Q: What does DFT (r2SCAN) give for a Ga atom (bonded to 5 O and 1 H; to 5 O without the defect; 1.80 Å from the defect) at interstitial H (charge -1; as H on metal; nearest metals Zn at 1.7 Å, Ga at 1.8 Å, Zn at 3.1 Å, Zn at 3.2 Å and Ga at 3.2 Å) in Ga-Zn-O in the amorphous phase (Ga:Zn at. ratio 1:1) (remark: not checked against measurements; a learned potential made the glass; usually not the lowest form at this charge; without the cell's charged background, about 0.2 eV higher per unit of positive charge; with the core hole its sign may differ)?
A: The initial-state Ga 1s binding-energy shift (relative to its element's mean in the defect-free film) is -0.33 eV and the initial-state Ga 1s binding-energy shift (relative to the same atom without the defect) is -0.42 eV.

Task: estimate the ωB97X-D3(BJ) result for the reactant complex of the gas-phase ligand exchange Nb((CH3)3CN)(N(CH3)2)3 + AlH(CH3)2 → NbH((CH3)3CN)(N(CH3)2)2 + Al(N(CH3)2)(CH3)2 (spin-zero state).
Answer: entropy at 298 K and 1 bar relative to the separated reactants -202.3 J/(mol K), Nb-Al distance (additional bond between the two reactants) 2.88 Å, Nb-Al Mayer bond order (additional bond between the two reactants) 0.19, N-Al distance (additional bond between the two reactants) 1.91 Å, N-Al Mayer bond order (additional bond between the two reactants) 0.68 and total Hirshfeld charge on the first reactant's atoms 0.24 e